Calculated properties

Ag [Im-3m]; PBE+D3(BJ); C11 103.8 GPa; C12 113.9 GPa; C44 71.29 GPa
ZrSiC2 [R3m]; DFT (PBEsol) (remark: doubtful: the cell is unstable against strain in DFT); C11 284.0 GPa; C12 94.67 GPa; C13 96.92 GPa; C33 359.2 GPa; C44 -17.09 GPa
ordered Ta0.5Nb0.5Te4 [P422]; SevenNet-0 (machine-learned potential); C11 22.46 GPa; C12 26.82 GPa; C13 12.07 GPa; C33 31.44 GPa; C44 6.58 GPa
ZrTiS2 [P4mm]; PET-OMat-S (machine-learned potential); C11 178.1 GPa; C12 110.6 GPa; C13 46.15 GPa; C33 100.3 GPa; C44 -53.72 GPa
HfZrTiGeO8 [I-4]; MACE-MPA-0+D3(BJ) (machine-learned potential); C11 366.0 GPa; C12 163.1 GPa; C13 122.2 GPa; C33 301.1 GPa; C44 38.63 GPa; highest Γ-point phonon frequency of the simulation cell 745.2 1/cm
InCu3O2 [R-3m]; MACE-MPA-0 (machine-learned potential) (remark: doubtful: it relaxed to a cell whose proportions differ from the given one's by over 8%); C11 59.43 GPa; C12 50.16 GPa; C13 29.74 GPa; C33 43.28 GPa; C44 -4.96 GPa
GeO [P4/nmm]; rVV10; C11 97.91 GPa; C12 113.5 GPa; C13 13.00 GPa; C33 35.71 GPa; C44 21.54 GPa
rock-salt SnSe; DFT (PBEsol) (remark: doubtful); C11 148.8 GPa; C12 14.03 GPa; C44 17.50 GPa
ScIn2Al3N6 [P3m1]; MACE-MPA-0 (machine-learned potential); C11 241.4 GPa; C12 112.3 GPa; C13 99.05 GPa; C33 267.9 GPa; C44 -81.68 GPa; highest Γ-point phonon frequency of the simulation cell 749.7 1/cm
MoCoNiCu [I-4m2]; EAM (force field); C11 111.3 GPa; C12 203.1 GPa; C13 121.0 GPa; C33 178.6 GPa; C44 72.97 GPa
CoCu [P-3m1]; DFT (PBE); C11 304.3 GPa; C12 144.1 GPa; C13 94.97 GPa; C33 314.8 GPa; C44 53.69 GPa
HfSiC2 [R3m]; DFT (PBEsol) (remark: doubtful: the cell is unstable against strain in DFT); C11 294.7 GPa; C12 99.75 GPa; C13 101.4 GPa; C33 375.7 GPa; C44 -13.04 GPa
ScNbO4 [I41/a]; MACE-MPA-0 (machine-learned potential); C11 301.9 GPa; C12 134.9 GPa; C13 63.02 GPa; C33 184.3 GPa; C44 -4.44 GPa; highest Γ-point phonon frequency of the simulation cell 757.7 1/cm
NiAgIn4 [I422]; SevenNet-0 (machine-learned potential); C11 65.12 GPa; C12 56.83 GPa; C13 50.49 GPa; C33 70.14 GPa; C44 -1.50 GPa
HfZr2TaO8 [I-42m]; MACE-MPA-0 (machine-learned potential); C11 374.9 GPa; C12 126.1 GPa; C13 92.99 GPa; C33 346.6 GPa; C44 -42.54 GPa; highest Γ-point phonon frequency of the simulation cell 707.4 1/cm
LiBiO3 [R-3]; MACE-MPA-0 (machine-learned potential); C11 149.6 GPa; C12 69.46 GPa; C13 13.41 GPa; C33 71.79 GPa; C44 0.68 GPa; highest Γ-point phonon frequency of the simulation cell 557.8 1/cm
SnO2 [P3121]; r2SCAN meta-GGA; C11 17.05 GPa; C12 13.40 GPa; C13 8.14 GPa; C33 46.05 GPa; C44 2.02 GPa
TiBrCl [P4/nmm]; DFT-LDA (remark: doubtful: the cell is unstable against strain in DFT); C11 91.13 GPa; C12 104.4 GPa; C13 15.15 GPa; C33 179.3 GPa; C44 15.80 GPa
BaCuNiAs2 [I-4m2]; PET-OMat-S (machine-learned potential); C11 110.2 GPa; C12 21.83 GPa; C13 47.96 GPa; C33 50.03 GPa; C44 -0.70 GPa
KSnO3 [P4mm]; PBE+D3; C11 101.3 GPa; C12 59.91 GPa; C13 27.22 GPa; C33 44.25 GPa; C44 19.96 GPa
PbSiN2 [P3m1]; PET-OMat-S+D3(BJ) (machine-learned potential) (remark: doubtful: the cell is unstable against strain in DFT); C11 260.0 GPa; C12 77.51 GPa; C13 1.22 GPa; C33 63.18 GPa; C44 -10.00 GPa
Rb2AgInBr6 [Fm-3m]; DFT (PBEsol) (remark: doubtful: the cell is unstable against strain in DFT); C11 22.26 GPa; C12 32.11 GPa; C44 8.18 GPa
Hf3As2S3 [P-62m]; PET-OMAD-S (machine-learned potential) (remark: doubtful: the cell is unstable against strain in DFT); C11 230.2 GPa; C12 99.17 GPa; C13 33.08 GPa; C33 141.2 GPa; C44 -1.95 GPa
ordered Cs0.25K0.25Na0.5 [P4/mmm]; MACE-MPA-0 (machine-learned potential); C11 2.71 GPa; C12 2.53 GPa; C13 2.24 GPa; C33 4.23 GPa; C44 1.95 GPa; highest Γ-point phonon frequency of the simulation cell 80.16 1/cm
Mg2SnPbO4 [I4mm]; PBE+D3(BJ) (remark: doubtful: the cell is unstable against strain in DFT); C11 184.8 GPa; C12 7.28 GPa; C13 12.81 GPa; C33 17.52 GPa; C44 -34.80 GPa
Rb2ScInF6 [Fm-3m]; SevenNet-0 (machine-learned potential); C11 72.69 GPa; C12 18.92 GPa; C44 0.13 GPa
ScAlO3 [R-3c]; r2SCAN meta-GGA (remark: doubtful: the cell is unstable against strain in DFT); C11 218.9 GPa; C12 411.5 GPa; C13 92.83 GPa; C33 339.9 GPa; C44 112.3 GPa
K2NaAu3Sb2 [R-3m]; PET-MAD-S 1.6 (machine-learned potential); C11 36.91 GPa; C12 13.80 GPa; C13 16.48 GPa; C33 49.54 GPa; C44 5.79 GPa; highest Γ-point phonon frequency of the simulation cell 189.8 1/cm
PdNi [P-6m2]; DFT (PBE); C11 236.9 GPa; C12 137.8 GPa; C13 130.1 GPa; C33 271.2 GPa; C44 44.77 GPa; Poisson's ratio (Hill) 0.366
bcc Pd; PET-MAD-S 1.6 (machine-learned potential); C11 157.8 GPa; C12 181.9 GPa; C44 102.2 GPa
LaScTa2O8 [I-4]; MACE-MPA-0 (machine-learned potential); C11 190.7 GPa; C12 146.2 GPa; C13 79.81 GPa; C33 165.7 GPa; C44 9.47 GPa
La2YLuO6 [P3m1]; SevenNet-0 (machine-learned potential); C11 188.8 GPa; C12 143.4 GPa; C13 78.35 GPa; C33 145.6 GPa; C44 54.17 GPa